Computed values

compound & system & theory & remark & result \\
\hline
the reaction NiCp(NO)* → Ni(Cp)* + NO* on Ni/Si-terminated NiSi(010) (axes b < a < c) & - & RPBE//rev-vdW-DF2 & this method puts whole depositions too far uphill & reaction energy at infinite separation of the adsorbed species -0.42 eV \\
amorphous HfO$_{2}$ with 6.7 OH per 100 Å² of surface & reaction O-H* + HfCp(NMe2)3 → O-Hf(C5H5)(NMe2)2* + HNMe2 (HfCp(NMe2)3 = (cyclopentadienyl)tris(dimethylamido)hafnium) at a full inhibitor layer of 1,3-dimethylimidazol-2-ylidene (bound by IMe + H* → C5H9N2*; 0.8 per nm²), cell footprint 1.19 nm² & HSE06-D3(BJ)//r2SCAN+rVV10 & not checked against measurements; one patch of a glass that a learned potential made; the top may be a constrained point on the way into the layer & TS energy relative to separated reactants -1.01 eV; transition-state energy difference between the inhibited and uninhibited surfaces (inhibited − uninhibited, each at its best site) 0.74 eV \\
surface reaction AlHCl$_{2}$_ads → AlHCl_ads + Cl_ads on Al$_{3}$Sc(111), Al/Sc termination & - & RPBE//rev-vdW-DF2 & - & activation barrier relative to the adsorbed reactant 0.10 eV; apparent activation energy relative to the gas-phase reactant -0.93 eV \\
In migration along the Σ9 (221)[1$\bar{1}$0] symmetrical tilt grain boundary in fcc Cu & - & PBEsol & the same calculation in r2SCAN missed its lab check & substitutional In energy relative to the most stable In site there 0.12 eV; energy of the In_Cu–V_Cu pair relative to the most stable In state there 0.00 eV; energy penalty for In as an interstitial or interstitialcy relative to its most stable state there 0.96 eV \\
acid dissociation [ZnCl(H$_{2}$O)$_{5}$]⁺ ⇌ [ZnCl(OH)(H$_{2}$O)$_{2}$] + 2 H$_{2}$O + H⁺ in water & - & PBE0-D3(BJ)/SMD//B3LYP-D4 with 12 explicit outer waters & the same calculation in ωB97M-V/SMD missed its lab check; the method's mean absolute error on like measurements is 2.2 log units & acidity constant pK_a at 25 °C 2.4 \\
neutral Cl atom interacting with a neutral V atom in vacuum & most stable electronic state found, E = 0 for the dissociated atoms & scalar-relativistic ωB97M-V & not checked against measurements & interaction energy at a separation of 0.2 Å 7568.7 eV; interaction energy at a separation of 0.25 Å 4854.5 eV; interaction energy at a separation of 0.3 Å 3194.2 eV; interaction energy at a separation of 0.35 Å 2177.9 eV; interaction energy at a separation of 0.4 Å 1542.2 eV; interaction energy at a separation of 0.45 Å 1119.0 eV \\
the first transition state in the aqueous cleavage of the Si-N bond of Si(NHSiH3)(OH)2-NHSiH3 (a cluster model of silicon nitride) by acid hydrolysis with H3O⁺ & 3 further explicit waters, etchant at 1 mol/L, associative path; at this point: Si-O forms & ωB97M-V/SMD//B3LYP-D4 & - & Si-N Wiberg bond order (bond to the leaving group) 0.80; partial charge on the central Si from IAO population analysis 1.81 e; IAO charge on the leaving N -1.20 e; forming-bond Si–O Wiberg index 0.23 \\
fluorinated α-Al2O3(0001), with 15.3 F per nm² & reaction Al* + 3 F* + NMe3(g) → Al vacancy + AlF3(NMe3)(g) at a top Al atom (originally bonded to 3 O and 3 F), 1.37 nm² cell & r2SCAN+rVV10 & not checked against measurements & overall reaction energy, normalised to the number of atoms removed 2.73 eV \\